First-principles data

With rev-vdW-DF2//r²SCAN+rVV10, we obtain for the reaction Hf(OtBu)4 → Hf(OtBu)3* + OtBu* (Hf(OtBu)4 = tetrakis(tert-butoxo)hafnium) at a full inhibitor layer of 3-hexyne (bound by hexyne → C6H9* + ½ H2; 3.2 per nm²), less one molecule per cell, on clean Ru(0001) surface (simulation cell cross-section 1.57 nm²) (remark: not checked against measurements; from a constrained structure, not a true saddle; the inhibitors move aside, over an unknown barrier) a ΔE_TS (vs. separated reactants) of 2.74 eV, an activation barrier relative to the adsorbed state of 3.47 eV and a TS energy on the inhibited surface relative to that on the uninhibited surface, each at its best site of 4.40 eV. With CCSD(T)//ωB97X-D3(BJ), we obtain for the gas-phase ion-pair formation e⁻ + MnOF → MnO⁺ + F⁻ + e⁻ (remark: not checked against measurements) an E_th (thermochemical, 0 K) of 10.19 eV. Calculations on an O atom (bonded to 1 Ga and 2 Zn at 1.84 to 1.97 Å) in amorphous InGaZnO4 (a-InGaZnO4) (no defects, quench #2) with LAK on r²SCAN geometries (remark: such values missed their lab check; a learned potential made the glass) yield an oxygen-17 quadrupolar coupling C_Q of 5.54 MHz. With r²SCAN+rVV10, we obtain for N2O adsorbed on bare α-quartz SiO2(0001), closed by siloxane bridges (coverage 0.70 per nm², intact) (remark: not checked against measurements) an electronic adsorption energy ΔE_ads, exothermic negative of -0.22 eV. Calculations on N vacancy close to the Si(001)/Si3N4 interface (depth 0.2 Å in a-Si3N4 from interface 2, site with 3 Si bonds, Fermi level at the Si valence-band maximum, referenced to N2 molecules) with r2SCAN meta-GGA (remark: one site in one model; a nearby site is lower; a lower state of another sort isn't counted; not checked against measurements) yield a formation energy (q = +1) of 2.53 eV. With CCSD(T)//ωB97X-D3(BJ), we obtain for gaseous RuOI (name: iodooxoruthenium) (remark: not checked against measurements; probably a little low, as the bonds to iodine come out too short) a VDE (anion) of 3.10 eV. With transition-state theory on HSE06-D3(BJ)//r²SCAN+rVV10, we obtain for the reaction N-H* + Mo(C6H6)2 → N-Mo(C6H6)(C6H6·H)* on β-Si3N4(0001) with 6.0 OH/nm² and 6.0 NH/nm² (1.50 nm² supercell, gas pressure 10 Pa) (remark: r2SCAN+rVV10 missed its lab check on sticking probabilities; a higher saddle may lie on the way; a lower path may exist; a structure isn't fully relaxed; from a constrained structure, not a true saddle; its electronic state is in doubt; the path runs on past a lower product; the path was followed in a higher electronic state; the product can fall back, so it assumes a further step that takes 1 s; the saddle may be that of another motion; the slab has a lower form; with estimated vibrations) a log10(r_net / s⁻¹) per site at 150 °C, competing reactions neglected of -33.9, a log10(r_net / s⁻¹) per site at 250 °C, competing reactions neglected of -30.1, a log10(r_net / s⁻¹) per site at 350 °C, competing reactions neglected of -27.4 and a log10(r_net / s⁻¹) per site at 450 °C, competing reactions neglected of -25.5. With HSE06 hybrid DFT, we obtain for F on As's site in In3AlAs4 (P-43m) (an ordered alloy, with the pure elements as reservoirs) (remark: not checked against measurements) a formation energy for E_F in the middle of the band gap of -2.03 eV, a favored charge state for the Fermi level at the gap center of 2 e, a formation energy E_f of the defect with charge +2 for a Fermi level at the top of the valence band of -3.07 eV and a formation energy E_f of the defect with charge 0 for a Fermi level at the top of the valence band of -2.03 eV.